Simulation summary

Formula  Space group  System  Method  Result
rhombohedral As2Se2S  R-3m  -  r2SCAN+rVV10  shear elastic modulus 26.9 GPa; modulus of elasticity in tension 66.3 GPa; Poisson's coefficient ν 0.23; theoretical density 5.10 g cm⁻³; K 34.7 GPa; universal anisotropy index A^U 2.7
monoclinic IrCl6F2  P21/c  Mössbauer hyperfine parameters of 193Ir  r2SCAN+rVV10  Ir isomer shift relative to Ir metal -0.92 mm/s
orthorhombic La3Cu2In9  Immm  -  r²SCAN  N(EF) 0.42 per eV per atom
tetragonal SrLaZn2  P4/mmm  -  r²SCAN  minimum lanthanum–zinc bond distance d_min 3.30 Å; minimum strontium–zinc bond distance d_min 3.30 Å
Ra3TiNb2O9  C2/m  -  r2SCAN+U  heat of formation -3.18 eV per atom
monoclinic NbOBr2Cl  C2  -  r2SCAN+rVV10  minimum niobium–oxygen bond distance d_min 1.78 Å; minimum niobium–chlorine bond distance d_min 2.29 Å; minimum niobium–bromine bond distance d_min 2.44 Å
cubic TiMn4Sn  F-43m  -  r²SCAN  interband imaginary permittivity ε″ at 3 eV 16; interband imaginary permittivity ε″ at 5 eV 8.9
tetragonal La2Pt4ZnAs3  P-4m2  -  r²SCAN  3d-projected electron count per Zn site in the occupied bands 10; occupied Zn 3d band center relative to the Fermi level -7.59 eV; 4s-projected electron count per As site in the occupied bands 1.6; occupied As 4s band center relative to the Fermi level -12.05 eV; 4p-projected electron count per As site in the occupied bands 3.6; occupied As 4p band center relative to the Fermi level -4.52 eV
monoclinic Hf2NiGa3  Cm  -  r²SCAN  calculated energy band gap 0.00 eV
tetragonal Ti4Mn3Ga  P4/mmm  -  r²SCAN  worst-axis ρ0λ 45.6 ×10⁻¹⁶ Ω m²; degree of transport spin polarisation -7 %
tetragonal La2Hf2O5Se2  I4/mmm  -  r²SCAN  m*_DOS (electrons) 1.1 m_0; Nc at 300 K 3.1e+19 cm^-3; energy of the next conduction band above the lowest one 0.44 eV; effective hole mass 0.70 m_0; valence-band density-of-states effective mass 2.3 m_0; effective density of states in the valence band at 300 K 9e+19 cm^-3
tetragonal Ti2FePt9  P4/mmm  -  r²SCAN  modulus of the Fe atomic spin moment with SO coupling 3.63 Bohr magnetons
orthorhombic CsLi2Br2Cl  Cmcm  -  r2SCAN+rVV10  mean Cs Bader volume 39.5 Å³; mean Li Bader volume 3.5 Å³; mean Br Bader volume 43.9 Å³; mean Cl Bader volume 36.4 Å³
triclinic CsMnSeBr6  P1  -  r2SCAN+U+rVV10 shifted to the HSE06 gap  refractive index extrapolated to infinite wavelength 2.44; ion-clamped dielectric constant 5.94; 589 nm refractive index 2.17; optical anisotropy Δn in the long-wavelength limit 0.492; Δn at 589 nm 0.846; direct absorption edge (α = 1 μm⁻¹) 1.16 eV
cubic HoTl3  Pm-3m  -  r²SCAN  mean Bader effective charge QB of Ho 1.48 e; mean Bader effective charge QB of Tl -0.49 e
orthorhombic Ti6C4Bi  Cmcm  -  r²SCAN  worst-axis ρ0λ 44.3 ×10⁻¹⁶ Ω m²